Y$_4$As$_2$Te$_3$ (P$\bar{6}$m2)
functional: r2SCAN
wavenumber of the lowest-lying optical phonon at the Brillouin zone centre (negative if imaginary): -39.61 1/cm

PbSi7 (Amm2)
functional: PBEsol
wavenumber of the lowest-lying optical phonon at the Brillouin zone centre (negative if imaginary): 33.41 1/cm